Calculated properties

Heusler LuCu2In(110) slab (Fm-3m, no. 225), 9.1 Å thick film / PBEsol / E_surf 1.4 J/m²
anti-CdI2-type Ti2O(10-10) slab, 15.5 Å thick film / r2SCAN / E_surf 3.0 J/m²
PdNiSi2(010) slab (Pmmn, no. 59), 9.9 Å thick film / r2SCAN / E_surf 1.4 J/m²
CsCl-type FeAl(110) slab, 10.2 Å thick film / optB86b-vdW (remark: doubtful: it includes the strain energy of another functional's geometry) / E_surf 2.3 J/m²
CsNbF6(11-20) slab (R-3, no. 148), 8.0 Å thick film / rSCAN (remark: doubtful: it includes the strain energy of another functional's geometry) / E_surf 0.1 J/m²
w-InN(10-10) slab, 6.2 Å thick film / PW91 (remark: doubtful: it includes the strain energy of another functional's geometry) / E_surf 1.2 J/m²
Hf2ZrCN2(110) slab (I4mm, no. 107), 4.5 Å thick film / PBEsol / E_surf 1.9 J/m²
ScBC(11-20) slab (P63/mmc, no. 194), 8.7 Å thick film / LDA (remark: doubtful: it includes the strain energy of another functional's geometry) / E_surf 3.0 J/m²
In(111) slab (Im-3m, no. 229), 5.5 Å thick film / WC (remark: doubtful: it includes the strain energy of another functional's geometry) / E_surf 0.4 J/m² [observed: In (phase not stated): mean surface energy = 0.674 J/m² (high temperature, printed temperature unit doubtful)]
ordered Ni2Ge0.5Si0.5(100) slab (Pmn21, no. 31), 3.7 Å thick film / PET-MAD-S 1.6 (machine-learned potential) / E_surf 1.9 J/m²
ordered Mg0.5Cd0.5(110) slab (Pmma, no. 51), 4.1 Å thick film / PBEsol (remark: doubtful: it includes the strain energy of another functional's geometry) / E_surf 0.8 J/m²
CuPt-ordered GaP0.5As0.5(11-20) slab, 9.8 Å thick film / r2SCAN / E_surf 0.8 J/m²
Mg6SiSn2(001) slab (Immm, no. 71), 21.0 Å thick film / PBEsol / E_surf 0.7 J/m²
bcc Fe (Im-3m), (110) surface, 7.9 Å film / PBEsol / E_surf 2.9 J/m² [observed: Fe (Im-3m): mean surface energy = 1.95 J/m²]
Cu3In2AlO6(100) slab (C2/m, no. 12), 21.1 Å thick film / revPBE+D3(BJ) (remark: doubtful: it includes the strain energy of another functional's geometry) / E_surf 2.0 J/m²
NaLiGa8 (C2/m), (010) surface, 8.4 Å film / AM05 (remark: doubtful: it includes the strain energy of another functional's geometry) / E_surf 0.6 J/m²